DFT results

1. monoclinic ZrO2(010) sandwiched between TiN(001) electrodes with an excess of 5.5 O atoms/nm², O vacancy (2.0 Å into the monoclinic ZrO2(010) from the electrode's outer plane; nearest its centre are O at 0.9 Å, Zr at 2.1 Å and Ti at 2.2 Å) in a stack: PBEsol on r²SCAN geometries (remark: atoms' shifts narrowly missed their lab check; one small model of the interface; includes a wider rearrangement of the stack; atoms move off their sites; the defect has rebonded away from its first site) initial-state O 1s binding energy shift due to the defect, for a single atom 2.9 Å from the defect centre 0.05 eV, change in O 1s binding energy on introducing the defect (initial-state model, single atom, lower in value of 2 kinds of site 3.2 Å from the defect centre) -0.14 eV, defect-induced O 1s core-level binding energy shift (initial-state approximation, single atom at 3.2 Å from the defect centre, higher-valued of 2 groups there) 0.11 eV, initial-state N 1s binding energy shift due to the defect, for a single atom 3.4 Å from the defect centre 0.24 eV, initial-state Ti 2p binding energy shift due to the defect, for a single atom 3.4 Å from the defect centre 0.09 eV
2. all-amorphous HfO2-on-In3GaZn2O8 stack, O vacancy (charge +2; 4.4 Å into the amorphous HfO2 from the interface; nearest its centre are O at 0.3 Å, Hf at 2.1 Å and Hf at 2.2 Å) in a stack: PBEsol on HSE06 geometries (remark: atoms' shifts narrowly missed their lab check; one small model of the interface; includes a wider rearrangement of the stack; atoms move off their sites; the defect has rebonded away from its first site) initial-state O 1s binding energy shift due to the defect, for a single atom 0.3 Å from the defect centre 0.46 eV, initial-state Hf 4f binding energy shift due to the defect, for a single atom 2.1 Å from the defect centre 0.36 eV, initial-state Hf 4f binding energy shift due to the defect, for a single atom 2.2 Å from the defect centre 0.15 eV, initial-state Hf 4f binding energy shift due to the defect, for a single atom 2.3 Å from the defect centre 0.14 eV, initial-state O 1s binding energy shift due to the defect, for a single atom 2.6 Å from the defect centre 0.24 eV, change in O 1s binding energy on introducing the defect (initial-state model, single atom, lower in value of 2 kinds of site 2.7 Å from the defect centre) 0.19 eV
3. amorphous HfO2 on amorphous InGaZn4O7, O vacancy with 2 N in place of 2 O beside it (charge 0; 1.1 Å into the amorphous InGaZn4O7 from the interface; nearest its centre are Zn at 1.2 Å, N at 1.6 Å and N at 1.9 Å) in a stack: PBEsol on HSE06 geometries (remark: atoms' shifts narrowly missed their lab check; one small model of the interface; includes a wider rearrangement of the stack) initial-state O 1s binding energy shift due to the defect, for a single atom 4.7 Å from the defect centre -0.30 eV
4. HfO2/SiO2/Si(001), Si dangling bond (backed by two Si and one O) (charge -1; 0.1 Å into the Si from the Si/SiO2 interface at the channel's lower face; nearest its centre are Si at 0.0 Å, O at 1.7 Å and Si at 2.4 Å) in a stack: PBEsol on HSE06 geometries (remark: atoms' shifts narrowly missed their lab check; one small model of the interface) initial-state O 1s binding energy shift due to the defect, for a single atom 4.0 Å from the defect centre -0.18 eV, average initial-state Si 2p BE shift due to the defect for 3 atoms 4.0 Å from its center -0.31 eV, initial-state Si 2p binding energy shift due to the defect, for a single atom 4.1 Å from the defect centre -0.28 eV, change in O 1s binding energy on introducing the defect (initial-state model, single atom, lower in value of 2 kinds of site 4.2 Å from the defect centre) -0.23 eV, defect-induced O 1s core-level binding energy shift (initial-state approximation, single atom at 4.2 Å from the defect centre, higher-valued of 2 groups there) -0.17 eV, initial-state O 1s binding energy shift due to the defect, for a single atom 4.3 Å from the defect centre -0.16 eV
5. monoclinic HfO2(010) sandwiched between TiN(001) electrodes with an excess of 3.7 O atoms/nm², Ti on Hf's site (3.2 Å into the monoclinic HfO2(010) from the electrode's outer plane; nearest its centre are Ti at 0.0 Å, O at 1.8 Å and O at 1.9 Å) in a stack: PBEsol on r²SCAN geometries (remark: atoms' shifts narrowly missed their lab check; one small model of the interface) initial-state O 1s binding energy shift due to the defect, for a single atom 3.3 Å from the defect centre 0.05 eV, initial-state Hf 4f binding energy shift due to the defect, for a single atom 3.3 Å from the defect centre 0.00 eV, initial-state Ti 2p binding energy shift due to the defect, for a single atom 3.4 Å from the defect centre 0.06 eV, initial-state Hf 4f binding energy shift due to the defect, for a single atom 3.4 Å from the defect centre 0.05 eV, initial-state N 1s binding energy shift due to the defect, for a single atom 3.4 Å from the defect centre -0.14 eV, initial-state Hf 4f binding energy shift due to the defect, for a single atom 3.5 Å from the defect centre -0.09 eV
6. amorphous Al2O3 on amorphous InGaZnO4, O vacancy (charge 0; 2.0 Å into the amorphous Al2O3 from the interface; nearest its centre are In at 1.3 Å, Al at 1.9 Å and O at 2.8 Å) in a stack: PBEsol on HSE06 geometries (remark: atoms' shifts narrowly missed their lab check; one small model of the interface; includes a wider rearrangement of the stack) initial-state O 1s binding energy shift due to the defect, for a single atom 3.0 Å from the defect centre 0.26 eV, initial-state Al 2p binding energy shift due to the defect, for a single atom 3.1 Å from the defect centre 0.50 eV, change in O 1s binding energy on introducing the defect (initial-state model, single atom, lower in value of 2 kinds of site 3.1 Å from the defect centre) 0.13 eV, defect-induced O 1s core-level binding energy shift (initial-state approximation, mean of 2 atoms at 3.1 Å from the defect centre, higher-valued of 2 groups there) 0.35 eV, initial-state Al 2p binding energy shift due to the defect, for a single atom 3.2 Å from the defect centre 0.41 eV, initial-state O 1s binding energy shift due to the defect, for a single atom 3.3 Å from the defect centre -0.44 eV
7. SiO2 on Si0.75Ge0.25(110) pseudomorphic to Si, O vacancy (charge 0; 4.7 Å into the amorphous SiO2 from the interface; nearest its centre are Si at 1.2 Å, Si at 1.4 Å and O at 2.1 Å) in a stack: PBEsol on HSE06 geometries (remark: atoms' shifts narrowly missed their lab check; one small model of the interface) initial-state O 1s binding energy shift due to the defect, for a single atom 2.5 Å from the defect centre -0.02 eV, initial-state O 1s binding energy shift due to the defect, for a single atom 2.6 Å from the defect centre -0.05 eV, initial-state O 1s binding energy shift due to the defect, for a single atom 3.0 Å from the defect centre 0.06 eV, initial-state Si 2p binding energy shift due to the defect, for a single atom 3.0 Å from the defect centre -0.02 eV, initial-state O 1s binding energy shift due to the defect, for a single atom 3.1 Å from the defect centre 0.00 eV, initial-state Si 2p binding energy shift due to the defect, for a single atom 3.3 Å from the defect centre -0.02 eV
8. W(110)/m-HfO2(010)/W(110) stack with 5.6 extra O atoms per nm², interstitial N (1.7 Å into the monoclinic HfO2(010) from the electrode's outer plane; nearest its centre are N at 0.0 Å, W at 2.0 Å and Hf at 2.1 Å) in a stack: PBEsol on r²SCAN geometries (remark: atoms' shifts narrowly missed their lab check; one small model of the interface; atoms move off their sites) defect-induced O 1s XPS binding energy shift in the initial-state approximation for an atom located 2.7 Å from the center of the defect, ranked 3rd of the 3 types there in descending order of value -0.18 eV, defect-induced initial-state O 1s binding-energy shift for one atom 2.7 Å from the defect center (2nd highest value among 3 site types at that distance) -0.06 eV, defect-induced ΔE_B(O 1s) (initial state, one atom 2.7 Å from the defect center, highest of 3 distinct values there) 0.05 eV, initial-state O 1s binding energy shift due to the defect, for a single atom 2.8 Å from the defect centre -0.01 eV, initial-state W 4f binding energy shift due to the defect, for a single atom 3.1 Å from the defect centre 0.05 eV, initial-state W 4f binding energy shift due to the defect, for a single atom 3.4 Å from the defect centre -0.03 eV
9. monoclinic HfO2(001) on amorphous SiO2, O vacancy (charge +2; 1.5 Å into the monoclinic HfO2 from the interface; nearest its centre are O at 1.9 Å, Hf at 2.3 Å and Hf at 2.3 Å) in a stack: PBEsol on HSE06 geometries (remark: atoms' shifts narrowly missed their lab check; one small model of the interface) initial-state contribution to the defect-induced O 1s binding-energy shift ΔE_B, averaged over 2 atoms 3.0 Å from the defect center (algebraically lower of 2 distinct shifts at that distance) 0.51 eV, defect-induced O 1s core-level binding energy shift (initial-state approximation, single atom at 3.0 Å from the defect centre, higher-valued of 2 groups there) 0.55 eV, initial-state O 1s binding energy shift due to the defect, for a single atom 3.1 Å from the defect centre 0.40 eV, change in O 1s binding energy on introducing the defect (initial-state model, single atom, lower in value of 2 kinds of site 3.3 Å from the defect centre) 0.47 eV, defect-induced O 1s core-level binding energy shift (initial-state approximation, single atom at 3.3 Å from the defect centre, higher-valued of 2 groups there) 0.70 eV, initial-state Hf 4f binding energy shift due to the defect, for a single atom 3.5 Å from the defect centre 0.64 eV
10. SiO2 on (001) silicon (model 3), Si dangling bond (backed by three Si) (charge -1; 0.6 Å into the Si from the interface; nearest its centre are Si at 0.0 Å, Si at 2.4 Å and Si at 2.4 Å) in a stack: PBEsol on HSE06 geometries (remark: atoms' shifts narrowly missed their lab check; one small model of the interface) initial-state O 1s binding energy shift due to the defect, for a single atom 4.1 Å from the defect centre -0.33 eV
11. orthorhombic Hf0.5Zr0.5O2 between TiN(111) electrodes with 5.6 more O per nm², Al on Hf's site (3.1 Å into the orthorhombic Hf0.5Zr0.5O2 from the electrode's outer plane that the polarization points towards; nearest its centre are Al at 0.0 Å, O at 1.8 Å and O at 1.9 Å) in a stack: PBEsol on r²SCAN geometries (remark: atoms' shifts narrowly missed their lab check; one small model of the interface; the oxide has a head-to-head domain wall) initial-state O 1s binding energy shift due to the defect, for a single atom 1.8 Å from the defect centre -0.19 eV, initial-state contribution to the defect-induced O 1s binding-energy shift ΔE_B, averaged over 2 atoms 1.9 Å from the defect center (algebraically lower of 2 distinct shifts at that distance) -0.36 eV, defect-induced O 1s core-level binding energy shift (initial-state approximation, single atom at 1.9 Å from the defect centre, higher-valued of 2 groups there) -0.24 eV, initial-state O 1s binding energy shift due to the defect, for a single atom 2.0 Å from the defect centre -0.20 eV, initial-state Zr 3d binding energy shift due to the defect, for a single atom 3.0 Å from the defect centre -0.22 eV, average initial-state Zr 3d BE shift due to the defect for 2 atoms 3.1 Å from its center -0.14 eV
12. SiO2 on a 4H-SiC(11-20) substrate, interstitial C (charge -1; spin moment 1 μB; 4.5 Å into the amorphous SiO2 from the interface; nearest its centre are C at 0.0 Å, O at 1.4 Å and Si at 1.8 Å) in a stack: PBEsol on HSE06 geometries (remark: atoms' shifts narrowly missed their lab check; one small model of the interface) initial-state O 1s binding energy shift due to the defect, for a single atom 1.4 Å from the defect centre 0.42 eV, change in Si 2p binding energy on introducing the defect (initial-state model, single atom, lower in value of 2 kinds of site 1.8 Å from the defect centre) -1.33 eV, defect-induced Si 2p core-level binding energy shift (initial-state approximation, single atom at 1.8 Å from the defect centre, higher-valued of 2 groups there) -0.88 eV, initial-state O 1s binding energy shift due to the defect, for a single atom 2.5 Å from the defect centre -1.17 eV, initial-state Si 2p binding energy shift due to the defect, for a single atom 2.7 Å from the defect centre -0.20 eV, initial-state O 1s binding energy shift due to the defect, for a single atom 2.7 Å from the defect centre -0.75 eV
13. all-amorphous Al2O3-on-In3GaZn2O8 stack, O vacancy with added 2 H (charge +2; 2.0 Å into the amorphous In3GaZn2O8 from the interface; nearest its centre are H at 1.2 Å, O at 1.2 Å and H at 1.3 Å) in a stack: PBEsol on HSE06 geometries (remark: atoms' shifts narrowly missed their lab check; one small model of the interface; includes a wider rearrangement of the stack; the passivant doesn't stay bonded at the defect) initial-state O 1s binding energy shift due to the defect, for a single atom 3.1 Å from the defect centre 0.14 eV, initial-state In 3d binding energy shift due to the defect, for a single atom 3.2 Å from the defect centre 0.49 eV, initial-state O 1s binding energy shift due to the defect, for a single atom 3.2 Å from the defect centre 0.60 eV, initial-state In 3d binding energy shift due to the defect, for a single atom 3.4 Å from the defect centre 0.49 eV, initial-state O 1s binding energy shift due to the defect, for a single atom 3.5 Å from the defect centre 0.43 eV, initial-state In 3d binding energy shift due to the defect, for a single atom 3.5 Å from the defect centre 1.14 eV
14. Si4O5N2 on Si(001), N vacancy (charge +1; 3.7 Å into the amorphous Si4O5N2 from the interface; nearest its centre are O at 0.2 Å, Si at 1.7 Å and Si at 1.7 Å) in a stack: PBEsol on HSE06 geometries (remark: atoms' shifts narrowly missed their lab check; one small model of the interface; atoms move off their sites) defect-induced O 1s XPS binding energy shift in the initial-state approximation for an atom located 2.7 Å from the center of the defect, ranked 3rd of the 3 types there in descending order of value 0.93 eV, defect-induced initial-state O 1s binding-energy shift for one atom 2.7 Å from the defect center (2nd highest value among 3 site types at that distance) 1.02 eV, defect-induced ΔE_B(O 1s) (initial state, one atom 2.7 Å from the defect center, highest of 3 distinct values there) 1.08 eV, average initial-state O 1s BE shift due to the defect for 2 atoms 2.8 Å from its center 0.90 eV, initial-state Si 2p binding energy shift due to the defect, for a single atom 3.8 Å from the defect centre 0.62 eV, initial-state Si 2p binding energy shift due to the defect, for a single atom 3.9 Å from the defect centre 0.62 eV
15. amorphous Al2O3 between W(110) electrodes with 6.2 more O per nm², Cl on O's site (1.8 Å into the amorphous Al2O3 from the electrode's outer plane; nearest its centre are Cl at 0.0 Å, W at 2.4 Å and W at 2.4 Å) in a stack: PBEsol on r²SCAN geometries (remark: atoms' shifts narrowly missed their lab check; one small model of the interface; the stack has a lower, rebuilt form; includes a wider rearrangement of the stack; atoms move off their sites) change in O 1s binding energy on introducing the defect (initial-state model, single atom, lower in value of 2 kinds of site 2.9 Å from the defect centre) -0.36 eV, defect-induced O 1s core-level binding energy shift (initial-state approximation, single atom at 2.9 Å from the defect centre, higher-valued of 2 groups there) -0.10 eV, defect-induced O 1s XPS binding energy shift in the initial-state approximation for an atom located 3.0 Å from the center of the defect, ranked 3rd of the 3 types there in descending order of value -1.02 eV, defect-induced initial-state O 1s binding-energy shift for one atom 3.0 Å from the defect center (2nd highest value among 3 site types at that distance) -0.16 eV, defect-induced ΔE_B(O 1s) (initial state, one atom 3.0 Å from the defect center, highest of 3 distinct values there) 0.90 eV, initial-state Al 2p binding energy shift due to the defect, for a single atom 3.0 Å from the defect centre -0.20 eV
16. HfO2/SiO2 on Si0.75Ge0.25(001) pseudomorphically strained to Si, interstitial H (charge -1; 1.4 Å into the amorphous SiO2 from the Si0.75Ge0.25/SiO2 interface at the channel's upper face; nearest its centre are H at 0.0 Å, Si at 1.5 Å and O at 2.4 Å) in a stack: PBEsol on HSE06 geometries (remark: atoms' shifts narrowly missed their lab check; one small model of the interface; the alloy is an ordered stand-in) initial-state O 1s binding energy shift due to the defect, for a single atom 4.1 Å from the defect centre -0.17 eV, initial-state Si 2p binding energy shift due to the defect, for a single atom 4.2 Å from the defect centre -0.19 eV, initial-state O 1s binding energy shift due to the defect, for a single atom 4.2 Å from the defect centre 0.00 eV